{"compound": "rhombohedral TiV2TaC4", "space_group": "No. 160", "method": "HSE06", "density of states within about 0.2 eV of the Fermi level [states/eV per atom]": 0.309}
{"compound": "trigonal GePb2Te3", "space_group": "No. 164", "method": "PBEsol", "elastic constant C13 [GPa]": 36.37, "elastic constant C33 [GPa]": 74.97, "elastic constant C44 [GPa]": 51.35, "Poisson's ratio (Hill average)": 0.227, "longitudinal speed of sound in a polycrystal [km/s]": 3.404, "transverse speed of sound in a polycrystal [km/s]": 2.023}
{"compound": "rhombohedral LuScB2O6", "space_group": "No. 148", "system": "uniaxial [0001] strain of -0.5%", "method": "r2SCAN", "calculated smallest direct gap [eV]": 5.039}
{"compound": "tetragonal Sr2PtZn", "space_group": "No. 123", "method": "HSE06", "remark": "doubtful: it includes the strain energy of another functional's geometry", "energy relative to the R3m structure [meV/atom]": 173.3}